DFT results

Task: estimate the HSE result for La substituting for Ge (LaGe) in rutile GeO₂ (P4₂/mnm, #136).
Answer: distance from the La atom to its nearest neighbour, O (charge 0) 2.16 Å, displacement of the La atom from the lattice site (charge 0) 0.45 Å, distance from the La atom to its nearest neighbour, O (charge -1) 2.16 Å and displacement of the La atom from the lattice site (charge -1) 0.37 Å